DFT results

DFT-PBEsol run on ordered Zr₀.₅Ti₀.₅N in P6̄m2, No. 187 finished: D_calc = 6.562 g/cc, average nearest-neighbor distance = 2.176 Å, lattice parameter a = 3.048 Å, c = 5.255 Å, average Ti-site bond length (6 nearest neighbors) = 2.156 Å
DFT-r2SCAN run on ZrIr2Pt in P4/mmm finished: D_calc = 17.78 g/cc, average nearest-neighbor distance = 2.799 Å, lattice parameter a = 3.998 Å, c = 3.919 Å, average Pt-site bond length (12 nearest neighbors) = 2.809 Å
DFT-r2SCAN run on Pt4SO3 in I-42m finished: D_calc = 12.55 g/cc, average nearest-neighbor distance = 2.109 Å, lattice parameter a = 4.521 Å, c = 11.14 Å, average distance between S and its 4 nearest neighbours = 2.166 Å, average distance between O and its 4 nearest neighbours = 2.105 Å
DFT-HSE06 run on ordered Ba₀.₅Sr₀.₅CaSn in Pmn2₁, No. 31 finished: D_calc = 4.077 g/cc, average nearest-neighbor distance = 3.342 Å, lattice parameter a = 5.243 Å, unit-cell parameter b = 8.682 Å, c = 9.707 Å, average distance between Ba and its 16 nearest neighbours = 4.058 Å
DFT-r2SCAN run on WRuAg2 in Amm2 finished: D_calc = 12.83 g/cc, average nearest-neighbor distance = 2.587 Å, lattice parameter a = 4.522 Å, unit-cell parameter b = 5.848 Å, c = 9.798 Å, average Ag-site bond length (12 nearest neighbors) = 2.862 Å
DFT-r2SCAN run on BaPbWO6 in P312 finished: D_calc = 6.984 g/cc, average nearest-neighbor distance = 2.046 Å, lattice parameter a = 5.539 Å, c = 5.587 Å, average Pb-site bond length (6 nearest neighbors) = 2.168 Å
DFT-r2SCAN run on TaRuIrAl in Pmmm finished: D_calc = 14.06 g/cc, average nearest-neighbor distance = 2.673 Å, lattice parameter a = 3.369 Å, unit-cell parameter b = 4.151 Å, c = 4.234 Å, average Al-site bond length (12 nearest neighbors) = 2.781 Å
DFT-HSE06 run on Na4SrP2 in R-3m finished: D_calc = 2.410 g/cc, average nearest-neighbor distance = 2.914 Å, lattice parameter a = 4.829 Å, c = 24.71 Å, average Sr-site bond length (14 nearest neighbors) = 3.380 Å
DFT-r2SCAN run on La₃O₄Cl in P4/mmm, No. 123 finished: D_calc = 5.495 g/cc, average nearest-neighbor distance = 2.484 Å, lattice parameter a = 4.083 Å, c = 9.356 Å, average Cl-site bond length (20 nearest neighbors) = 3.771 Å
DFT-r2SCAN run on CaIr3B in Pm-3m finished: D_calc = 14.27 g/cc, average nearest-neighbor distance = 2.263 Å, lattice parameter a = 4.180 Å, average first-shell bond length around the Ir site = 2.090 Å
DFT-r2SCAN run on Pb₄HgSTe₄ in R3m, No. 160 finished: D_calc = 6.260 g/cc, average nearest-neighbor distance = 2.949 Å, lattice parameter a = 4.515 Å, c = 70.85 Å, average Pb-site bond length (4 nearest neighbors) = 3.112 Å
DFT-r2SCAN run on MgV2O6 in C2/m, at 8 GPa finished: D_calc = 3.991 g/cc, average nearest-neighbor distance = 1.739 Å, minimum distance from V to its nearest neighbors = 1.671 Å, longest V–neighbour distance in the first coordination sphere = 2.111 Å, volume strain ε_V = -20.72 %
DFT-PBEsol run on Zr₄MgSiC₂ in P6̄m2, No. 187 finished: D_calc = 5.323 g/cc, average nearest-neighbor distance = 2.472 Å, lattice parameter a = 3.292 Å, c = 14.66 Å, average Mg-site bond length (12 nearest neighbors) = 3.300 Å
DFT-r2SCAN run on intermetallic BaAgInGa₂ in Imm2, No. 44 finished: D_calc = 6.731 g/cc, average nearest-neighbor distance = 2.884 Å, lattice parameter a = 4.578 Å, unit-cell parameter b = 4.595 Å, average Ag-site bond length (5 nearest neighbors) = 2.765 Å
DFT-r2SCAN run on intermetallic LuNi₄Ga in F4̄3m, No. 216 finished: D_calc = 10.16 g/cc, average nearest-neighbor distance = 2.525 Å, lattice parameter a = 6.792 Å, average Ga-site bond length (16 nearest neighbors) = 2.846 Å
DFT-r2SCAN run on sodium diselenide (NaSe) in P6̄2m, No. 189 finished: D_calc = 3.366 g/cc, average nearest-neighbor distance = 2.798 Å, lattice parameter a = 7.919 Å, c = 5.557 Å, average first-shell bond length around the Se site = 2.632 Å [measured: NaSe (Li2O2 type, P63/mmc): density = 3.35 g/cm³]
DFT-HSE06 run on SnHg₂ZnS₄ (tin mercury zinc sulfide) in I4̄2m, No. 121 finished: D_calc = 5.711 g/cc, average nearest-neighbor distance = 2.467 Å, lattice parameter a = 6.050 Å, c = 11.34 Å, average Sn-site bond length (4 nearest neighbors) = 2.783 Å
DFT-PBEsol run on intermetallic NbNi₂ in C2/m, No. 12 finished: D_calc = 9.218 g/cc, average nearest-neighbor distance = 2.558 Å, average distance between Ni and its 12 nearest neighbours = 2.613 Å
DFT-r2SCAN run on intermetallic MgPt₂Sn in I4/mmm, No. 139 finished: D_calc = 13.16 g/cc, average nearest-neighbor distance = 2.795 Å, lattice parameter a = 4.565 Å, c = 6.455 Å, average Sn-site bond length (12 nearest neighbors) = 2.939 Å
DFT-r2SCAN run on Sc₂TiN₂ (scandium titanium nitride) in Immm, No. 71 finished: D_calc = 4.250 g/cc, average nearest-neighbor distance = 2.148 Å, lattice parameter a = 3.090 Å, unit-cell parameter b = 4.508 Å, c = 9.302 Å, average Ti-site bond length (4 nearest neighbors) = 2.137 Å
DFT-r2SCAN run on Ge₃P₄ in P31c, No. 159 finished: D_calc = 3.664 g/cc, average nearest-neighbor distance = 2.324 Å, lattice parameter a = 9.953 Å, c = 7.223 Å, average distance between Ge and its 4 nearest neighbours = 2.344 Å
DFT-PBEsol run on LaMn₂AlGaB in P4mm, No. 99 finished: D_calc = 6.446 g/cc, average nearest-neighbor distance = 2.306 Å, lattice parameter a = 4.011 Å, c = 5.704 Å, average B-site bond length (4 nearest neighbors) = 2.007 Å
DFT-HSE06 run on Rb2AsPSe6 in Imm2 finished: D_calc = 3.647 g/cc, average nearest-neighbor distance = 2.515 Å, lattice parameter a = 7.488 Å, unit-cell parameter b = 9.155 Å, c = 9.971 Å, average distance between P and its 4 nearest neighbours = 2.215 Å
DFT-r2SCAN run on BeZn₂CdSe₄ (beryllium zinc cadmium selenide) in P4̄2m, No. 111 finished: D_calc = 5.211 g/cc, average nearest-neighbor distance = 2.368 Å, lattice parameter a = 5.687 Å, c = 5.597 Å, average distance between Zn and its 4 nearest neighbours = 2.467 Å, average distance between Cd and its 4 nearest neighbours = 2.604 Å